Calculated properties

At the transition-state theory on r2SCAN+rVV10 level, tetrakis(dimethylamido)hafnium adsorbed on a full inhibitor layer of butylphosphonic acid (bound by BuPO3H2 → PC4H10O3* + ½ H2; 5.4 per nm²) on clean (110) surface of tungsten (in-plane cell area 1.48 nm², pressure of the gas 10 Pa) (remark: not checked against measurements; with estimated vibrations) shows a log10 of the equilibrium fractional coverage by the intact molecule, ignoring reactions (250 °C) of -9.4.
According to transition-state theory on ωB97M-V//r2SCAN+rVV10, HfCl4 adsorbed on (101) surface of α-cristobalite SiO$_{2}$ with 4.9 single Si-OH groups per nm² (in-plane cell area 1.63 nm², pressure of the gas 10 Pa) (remark: not checked against measurements) has a log10 of the equilibrium fractional coverage by the intact molecule, ignoring reactions (250 °C) of -2.6.
According to transition-state theory on rev-vdW-DF2//r2SCAN+rVV10, tricarbonyl(trimethylenemethane)ruthenium adsorbed on a full inhibitor layer of (dimethylamino)trimethylsilane (bound by SiMe3(NMe2) + H* → SiC3H9* + C2H7N; 2.7 per nm²) on amorphous MoO$_{3}$ slab with a surface OH density of 4.1 per nm², modeling the native oxide on molybdenum (in-plane cell area 1.46 nm², pressure of the gas 10 Pa) (remark: not checked against measurements; one patch of a glass that a learned potential made; with estimated vibrations) has a log10 of the equilibrium fractional coverage by the intact molecule, ignoring reactions (250 °C) of -10.4.
According to transition-state theory on r2SCAN+rVV10, bis(cyclopentadienyl)ruthenium adsorbed on w-CoO(0001) with a bridging OH density of 5.7 × 10¹⁴ cm⁻² (Co native oxide model) (in-plane cell area 1.40 nm², pressure of the gas 10 Pa) (remark: not checked against measurements) has a log10 of the equilibrium fractional coverage by the intact molecule, ignoring reactions (250 °C) of -5.7.